Zn2SnO4 [P4122], Zr on Zn's site, on the 4a site with 6 O neighbours at a mean 2.13 Å
functional: r2SCAN
zirconium Bader net charge at a total defect charge of +2: 2.65 e

ordered Ga$_{0.25}$Al$_{0.75}$P [P-43m], zirconium-for-gallium substitution, an ordered alloy
functional: r2SCAN
zirconium Bader net charge at a total defect charge of +1: 1.91 e